* SbGa3N2As2 (P3m1): HISS calculated band gap 0.0 eV
* NiCu2In4 (R-3m): PET-MAD-S 1.6 (machine-learned potential) cell volume per atom 19 Å3/atom